Computed values

r2SCAN with HSE06 band edges gives fluorine replacing carbon (F_{C}) in 4H-SiC (at the 2b Wyckoff position, CN = 4 (Si), d_avg = 1.88 Å, growth conditions most favourable for incorporation, Δμ(F) = -4.24 eV, Δμ(C) = -0.59 eV, zero = pure element) (remark: an unsure finite-size correction; not checked against measurements) a ΔEf(q = +3) with the Fermi energy at the VBM of 0.65 eV.

PBEsol (partly with r2SCAN force constants) + T-matrix and Boltzmann transport gives Zr on Ga's site in zinc-blende GaAs in F-43m (charge +1, no free-carrier scattering, 1e20 defects/cm³) (remark: the same calculation in r2SCAN missed its lab check on dopants that give free carriers; from a small supercell, whose images affect the defect strongly) a lattice thermal conductivity at 300 K with defect scattering from the mass difference only of 34.5 W m⁻¹ K⁻¹.

B3LYP-D4/C-PCM gives the second intermediate in the aqueous cleavage of the Ge-Si bond of Ge(SiH3)(OH)2-SiH3 (a cluster model of SiGe) by F⁻ (no further explicit waters, etchant at 1 mol/L, associative path; at this point: with the bond broken and a new group on the center) a Ge–Si distance to the leaving group of 4.044 Å, a d(Ge–F) of the new bond of 1.805 Å and an entering group–reaction centre–leaving group bond angle of 104 °.

rev-vdW-DF2 gives adsorbed HCl on the Si-terminated (111) surface of CoSi2 at a preadsorbed Si coverage of 16.1 atoms nm⁻² (slab cell with a surface area of 1.12 nm²) a Bader net charge Q_ads of -0.08 e, a Δφ on adsorption of 0.30 eV and a highest harmonic vibrational frequency of the adsorbate of 2414 cm-1.

r2SCAN+rVV10 gives the etch step (*O)3Si(CH3) + HF(g) + H2O(g) → (*O)2SiF(CH3) + *OH + H2O(g) (HF breaking the Si-O back bond, with H2O as the proton's relay) on α-cristobalite SiO2(101) with 4.9 single silanols per nm² (1.63 nm² cell) a change in outward dipole moment per cell after the reaction step and removal of any gaseous product, relative to the surface before the step of 0.13 e Å.

DFT (r2SCAN) predicts that MgCu2 in Fd-3m (structure optimized with r2SCAN) has a mean Fermi velocity vF of 9.71 ×10⁵ m/s.

DFT (r2SCAN) predicts that Σ3 (55-7)/(-1-13)[1-10] asymmetric tilt grain boundary in fcc Ag (remark: may depend on the cell's size) has a shortest Ag-Ag distance of 2.75 Å.

rev-vdW-DF2 gives CHCHCHCHCCH adsorbed on the Al-terminated θ-CuAl2(001) surface a shortest C–Al bond length between adsorbate and surface of 1.94 Å and a maximum C-C bond length within the adsorbate of 1.53 Å.

ωB97X-D3(BJ) gives the gas-phase reaction Si(CH3)3(N(CH3)2) + cyclo[NHSiH2NHSiH2] → Si(CH3)3(cyclo[NSiH2NHSiH2]) + HN(CH3)2 (second reactant: a molecular model of a silazane ring of two Si; surface modeled: silicon nitride) (remark: a structure keeps a stray imaginary mode) a ΔS‡ (298 K, 1 bar, singlet path, vs. separated reactants) of -191.0 J/(mol K) and a ΔZPVE from the separated reactants to the singlet TS of 6.9 kJ/mol.

rev-vdW-DF2//r2SCAN+rVV10 predicts that SiMe3(NMe2) adsorbed on hydroxylated α-Al2O3(0001), with 15.3 bridging OH per nm² (coverage 0.73 per nm², intact) (remark: not checked against measurements) has an adsorption energy (negative if bound) of -0.74 eV.

CCSD(T)//ωB97X-D3(BJ) gives the gas-phase dissociative ionization e⁻ + SiF3 → SiF2 + F⁺ + 2 e⁻ (remark: not checked against measurements) a thermodynamic threshold (T = 0 K) of 21.83 eV.

HSE06-D3(BJ)//r2SCAN+rVV10 gives the etch step (*Si)(*SiH)2SiF + HF(g) + NH3(g) → (*Si)(*SiH)SiF2 + *SiH2 + NH3(g) (HF breaking the Si-Si chain bond, with NH3 as the proton's relay) on (110)-oriented silicon in which every top surface atom carries one H atom (A_cell = 1.25 nm²) (remark: not checked against measurements) a total adsorption energy of the two co-adsorbed reactants (negative for exothermic adsorption) of -0.94 eV, an energy of the separated products relative to the separated reactants of -0.24 eV, an energy of reaction from infinitely separated reactants to surface-bound products prior to desorption of -0.51 eV and a desorption energy of the gas-phase product of 0.27 eV.

PBEsol on r2SCAN geometries gives Cu substituting for W at the (110) stacking fault in WSi2 in I4/mmm (R = 1/4[1-11]) (remark: not checked against measurements) a segregation energy at the site closest to the fault plane (negative = bound) of 0.448 eV and an E_seg at the most stable site near the fault, negative for binding of -0.289 eV.

r2SCAN+rVV10 predicts that the reaction Si-H + HF → Si-F + H2 of one molecule with one Si-H bond in hydrogenated amorphous silicon, with 10% H (modelled as H12Si108) (at one 1.49 Å bond picked for a low transition state, with the attacked Si bonded to H at 1.49, H at 1.49, Si at 2.30 and Si at 2.30 Å, and the leaving H to Si at 1.49 Å, the 2nd of 2 such) (remark: this method missed its lab check on reaction energies; a learned potential made the glass; some cells of the glass have a lower form) has an overall reaction energy from the separated molecule and glass to the reacted glass and gaseous by-product (negative if exothermic) of -1.03 eV.

r2SCAN-D4//ωB97X-D3(BJ) predicts that the gas-phase dissociation ZrClBr2 → ZrBr2 + Cl (remark: not checked against measurements) has a BDE(0 K) of 5.26 eV.

HSE06 on r2SCAN geometries predicts that a Ga atom (with a share of the trapped electrons; neighbours O at 1.85, 1.88 and 1.90 Å; nearest metal In at 2.55 Å; 1.7 Å from the defect) at an O vacancy (charge 0; the missing O was bonded to 1 In, 1 Ga and 2 Zn; nearest metals Ga at 1.7 Å, In at 1.9 Å, Zn at 2.4 Å, Zn at 2.9 Å and Zn at 2.9 Å) in amorphous mixed oxide of indium, gallium and zinc in the atomic proportions 3:1:2 (remark: such values missed their lab check; a learned potential made the glass; includes a lasting rearrangement of the glass) has a ⁷¹Ga NMR quadrupolar coupling parameter C_Q of -15.9 MHz and an EFG asymmetry parameter η of 0.73.

transition-state theory on r2SCAN+rVV10 gives the reaction [C6H15O3Si]* + Hf(NEtMe)4 → NEtMe* + [C6H15O3Si]Hf(NEtMe)3* (Hf(NEtMe)4 = tetrakis(ethylmethylamido)hafnium) at a full inhibitor layer of trimethoxy(propyl)silane (bound by Si(nPr)(OMe)3 → SiC6H15O3* + ½ H2; 1.9 per nm²) on bare Ru(0001) (1.57 nm² cell, gas at 10 Pa) (remark: not checked against measurements; with estimated vibrations) a log10 of the net turnover frequency in s⁻¹ at 150 °C, neglecting competing reactions of -27.1, a log10 of the net turnover frequency in s⁻¹ at 250 °C, neglecting competing reactions of -23.3 and a log10 of the net turnover frequency in s⁻¹ at 350 °C, neglecting competing reactions of -20.6.

transition-state theory on rev-vdW-DF2//r2SCAN+rVV10 (no better than guessing on published processes) predicts that the initial uptake of bis(cyclopentadienyl)ruthenium after the inhibitor bis(dimethylamino)dimethylsilane (100 Pa; a layer with a one-molecule gap in each cell wherever it stays) on bare TiN(100) vs. amorphous SiO2 (4.1 OH nm⁻²) (precursor partial pressure 10 Pa) (remark: this method missed its lab check on sticking probabilities; first steps on ideal surfaces, not a film's selectivity; one patch of a glass that a learned potential made; the limits are for a further step that takes 1 s or no time; the slab has a lower form; this approach missed its lab check on selectivity; uptake on SiO2 may be too high; uptake on TiN(100) is rough) has a lower limit of the base-10 logarithm of the rate of uptake on TiN(100) relative to that on SiO2 at 150 °C of 12.9, a lower limit of the base-10 logarithm of the rate of uptake on TiN(100) relative to that on SiO2 at 250 °C of 10.6, an upper limit of the base-10 logarithm of the uptake rate on TiN(100) relative to SiO2 at 150 °C of 17.9 and an upper limit of the base-10 logarithm of the uptake rate on TiN(100) relative to SiO2 at 250 °C of 14.7.

HSE06 ΔSCF predicts that an Al atom (bonded to 1 H at 1.62 Å and 4 O at 1.74 to 1.94 Å; bonded to the added H; 1.2 Å into the amorphous Al2O3 from the interface) at interstitial H (charge -1; 0.5 Å into the amorphous Al2O3 from the interface) in a stack of amorphous Al2O3 on an amorphous SiO2 substrate (remark: atoms' shifts narrowly missed their lab check; one small model of the interface; includes a wider rearrangement of the stack; the frozen core made Al's shifts 12% off in test molecules) has an Al 2p core-level shift relative to the same atom in the defect-free structure of -1.02 eV.

HISS + one-dimensional multiphonon theory with HSE06 coupling gives magnesium replacing hafnium (Mg_{Hf}) in monoclinic HfO2 (spin magnetic moments of 1 and 0 μB in charge states +1 and 0, respectively) (remark: the same atoms are lower as another defect; the host also self-traps holes; from an extrapolated curve; near or past the s-wave limit, so it only shows fast capture; such values missed their lab check badly, and real capture can be far faster) a direct multiphonon hole capture cross-section at 300 K, charge state 0 of 9.4e-14 cm².

RPBE//rev-vdW-DF2 gives splitting of chemisorbed NH3 into adsorbed NH2 and a hydrogen adatom on Al-terminated RuAl(100) (remark: not checked against measurements) a reaction energy for separately adsorbed reactants and products of -0.35 eV.

LAK ΔSCF on r2SCAN geometries predicts that a Ga atom (with a share of the trapped electrons; neighbours O at 1.89, 1.90 and 1.96 Å; nearest metal Ga at 2.49 Å; 2.37 Å from the defect) at interstitial H (charge -1; as a hydroxyl; nearest metals Zn at 2.3 Å, Ga at 2.4 Å, Ga at 2.4 Å, In at 2.8 Å and In at 3.2 Å) in amorphous mixed oxide of indium, gallium and zinc in the atomic proportions 1:3:2 (remark: not checked against measurements; a learned potential made the glass; metals trap two of the electrons, and in HSE06 such forms are almost never as stable as charge +1; includes a lasting rearrangement of the glass; without the cell's charged background, about 0.2 eV higher per unit of positive charge) has an EB(Ga 2p) − ⟨EB(Ga 2p, defect-free film)⟩ of 0.05 eV.

DFT (r2SCAN) predicts that chlorine trapped by the aluminum vacancy in RhAl in Pm-3m (remark: not checked against measurements; the small cell strains the interstitial, raising its energy) has a log10 of the vacancy concentration per host atom required to trap 50% of the Cl at 100 °C of -59.1, a log10 of the vacancy concentration per host atom required to trap 50% of the Cl at 400 °C of -32.8 and a log10 of the vacancy concentration per host atom required to trap 50% of the Cl at 800 °C of -20.7.

hybrid DFT (HSE06) gives Sn on Ga's site next to a vacancy of Zn in InGaZnO4 in P2/m (Ga and Zn ordered in rows, charge 0, spin 1/2, about C1 symmetry, nucleus: Ga with 5 O at 1.86 to 2.18 Å, 4.46 Å from the atom with the most spin) (remark: this charge is never the stable one) a ⁶⁹Ga quadrupolar coupling constant CQ of 16.1 MHz, an EFG asymmetry parameter η of 0.22 and a ∫(ρ↑ − ρ↓) dV over the atom's Voronoi cell of 0.000 electrons.

r2SCAN+rVV10 predicts that a stack of MoS2, WS2 and WS2 (bottom to top) in AbA CaC BcB stacking (sites lettered from the bottom, anions in capitals, strained to a common lattice) (remark: not checked against measurements) has a Γ-point valence band edge referenced to the upper vacuum level of -5.370 eV, a share of the VBM partial charge density in layer 1 from the bottom of 18 %, a share of the VBM partial charge density in layer 2 from the bottom of 61 %, a share of the VBM partial charge density in layer 3 from the bottom of 21 %, a CBM energy at the K point referenced to the top-surface vacuum level of -4.254 eV and a layer-resolved CBM weight (layer 1, numbered bottom to top) of 100 %.

r2SCAN+rVV10 gives zincblende ZnO with 8.33% Cd cation substitution (zero external stress, random alloy modelled by one Zn44Cd4O48 SQS) an average Bader charge per Zn atom of 1.28 e, an average Bader charge per Cd atom of 1.20 e and an average Bader charge per O atom of -1.27 e.

r2SCAN+rVV10 predicts that a short-circuited Ir(111)/wurtzite ZnO(0001)/Ir(111) capacitor (sharp-interface monodomain model, 8 cation planes numbered from tail to head of P, Ir (fcc, Fm-3m) strained to the film's in-plane cell) (remark: not checked against measurements) has a cation ⟨q_Bader⟩ in cation layer 1 of 1.25 e, a cation ⟨q_Bader⟩ in cation layer 2 of 1.26 e, a cation ⟨q_Bader⟩ in cation layer 3 of 1.27 e, a cation ⟨q_Bader⟩ in cation layer 4 of 1.27 e, a cation ⟨q_Bader⟩ in cation layer 5 of 1.27 e and a cation ⟨q_Bader⟩ in cation layer 6 of 1.26 e.

HISS predicts that a Si dangling bond (backed by two Si and one Ge, a model of the Pb1 centre) near the interface of SiO2 on Si0.5Ge0.5(001) strained to Si (1.0 Å into the Si0.5Ge0.5 from interface 1, total charge +1, reaction: Si-H + H on an anion → bare Si + H2) (remark: one path at one site in one model; the same calculation in HSE06 missed its lab check) has a ΔE of the transition state vs. lone neutral DB, free H2 and one hole at E_VBM(Si0.5Ge0.5) of 0.57 eV.

ωB97M-V//ωB97X-D3(BJ) predicts that the gas-phase ion-pair formation e⁻ + ZrCl2Br → ZrClBr⁺ + Cl⁻ + e⁻ (remark: not checked against measurements) has a thermodynamic threshold (T = 0 K) of 8.84 eV.

ωB97M-V//ωB97X-D3(BJ) predicts that gaseous IrCp(NH3) (name: ammine(cyclopentadienyl)iridium) has a weight of Ir-centered 5d orbitals in the rearranged anion's excess-electron orbital of 88 %, a weight of Ir-centered 6s orbitals in the rearranged anion's excess-electron orbital of 6 % and an excess-electron orbital RMS radius, rearranged anion of 1.4 Å.

HSE06 on r2SCAN geometries predicts that an H atom (of a hydroxyl; nearest O at 0.970 and 2.29 Å; its O has Zn at 2.00 Å (which has 4 O), Zn at 2.06 Å (4 O), Zn at 2.08 Å (4 O)) at interstitial H (charge -1; as a hydroxyl; nearest metals Zn at 2.4 Å, Ga at 2.5 Å, Zn at 2.5 Å, Zn at 2.5 Å and Ga at 3.0 Å) in amorphous Ga-Zn oxide (Ga:Zn = 1:2) (remark: such values missed their lab check, which had only other elements; a learned potential made the glass; metals trap two of the electrons, and in HSE06 such forms are almost never as stable as charge +1) has a ²H QCC (C_Q) of 0.288 MHz and an EFG asymmetry parameter η of 0.04.

BEEF-vdW on rev-vdW-DF2 geometries gives an ordered monolayer of the thiol C4H10S (R-SH → RS* + H*, R = butyl, H* on a surface anion) on clean anatase TiO2(101) surface (remark: this kind of calculation missed its lab check; at one density or more, protons moved, so the layer isn't quite the equation's product) a SAM packing density with the lowest energy per adsorbate (2.58 vs 3.45 vs 5.17) of 2.58 molecules/nm².